Simulation summary

Si(100)-(2×1), with one H on each dimer atom, after adsorbing 5.1 HF per nm², removal of one surface atom as SiF4(g), 1.18 nm² cell / RPBE//r2SCAN+rVV10 (remark: not checked against measurements; a rebuilt layer, which a real surface needn't reach; an upper bound) / removal energy (at the easiest site found, with any ligands taken from the surface): 0.37 eV